Computed values

## rammelsbergite (nickel diarsenide), (0 1 0)-oriented surface, thickness t = 8.6 Å
r²SCAN results
vacuum work function: 5.0 eV

## hexagonal strontium chromium nitride (Sr3CrN3) [P63/m], (0001)-oriented surface, thickness t = 7.9 Å
PBE results
remark: doubtful
vacuum work function: 2.6 eV

## tetragonal lanthanum nickel silicide (LaNiSi) [I41md], (1 0 0)-oriented surface, thickness t = 6.3 Å
PBE results
vacuum work function: 3.5 eV

## L10 NiFe (1 1 0) [P4/mmm], thickness t = 5.3 Å
vdW-DF2 results
vacuum work function: 4.4 eV

## Zr2Fe [I4/mcm], (101) surface, 6.3 Å film
PBEsol results
vacuum work function: 3.9 eV

## trigonal NbWCN (11-20) [P3m1], thickness t = 4.4 Å
PBE results
vacuum work function: 4.1 eV

## Ti2CN [P4/mmm], (110) surface, 4.3 Å film
PBE results
vacuum work function: 3.3 eV

## tetragonal lanthanum rhodium arsenide (LaRh2As2) [P4/nmm], (1 0 0)-oriented surface, thickness t = 4.3 Å
WC results
vacuum work function: 3.9 eV

## VCr2S2Te4, sheet
PBEsol results
vacuum work function: 4.7 eV

## cubic lithium platinum boride (Li2Pt3B) [P4332], (0 0 1)-oriented surface, thickness t = 8.4 Å
PBEsol results
vacuum work function: 4.5 eV

## monoclinic MoSeTe [Pm], free-standing 2D crystal, 1-layer
PBE+D3(BJ) results
remark: doubtful
vacuum work function: 4.6 eV

## NbAl5 [P6322], (10-10) surface, 13.0 Å film
PBE results
vacuum work function: 4.0 eV

## bcc Fe [Im-3m], (001) surface, 7.0 Å film
optB88-vdW results
vacuum work function: 4.2 eV
observed: work function 4.4 eV ((001) face, approximate value)

## L12 Cu3Pt (1 1 1), thickness t = 4.3 Å
PBE results
vacuum work function: 5.0 eV

## monoclinic Ru2GeSi (1 0 0) [P21], thickness t = 14.4 Å
r²SCAN results
vacuum work function: 4.6 eV

## hexagonal TlSe (thallium monoselenide) [P63/mmc], (10-10)-oriented surface, thickness t = 4.5 Å
PBE results
vacuum work function: 5.3 eV